First-principles data

Q: What does HSEsol give for a neutral O vacancy (site 4 of 6) in Li4Cd2SiGeO8 in Pm (32-atom cell)?
A: The computed largest energy gap near the Fermi level is 3.621 eV and the computed energy gap between occupied and unoccupied states is 3.621 eV.

When SiO2 (phase not stated) is measured, the band gap is 9.0 eV (indirect).
Task: estimate the HSE result for silicon(IV) oxide (SiO2) in No. 46.
Answer: computed largest energy gap near the Fermi level 7.415 eV and computed energy gap between occupied and unoccupied states 7.415 eV

Q: What does r²SCAN give for a neutral S vacancy in CsLaS2 in R-3m (under +2% of biaxial strain in the (0001) plane (on the ordered crystal's own axes), 28-atom cell) (remark: doubtful: the moment doesn't fit the electron count, so bands are partly filled on this k-mesh)?
A: The computed largest energy gap near the Fermi level is 2.132 eV and the computed energy gap between occupied and unoccupied states is 0.000 eV.

Task: estimate the GGA-PBEsol result for a neutral vacancy on the Cl sublattice in AsCa2Cl in No. 156 (36-atom simulation cell).
Answer: computed largest energy gap near the Fermi level 0.676 eV and computed energy gap between occupied and unoccupied states 0.302 eV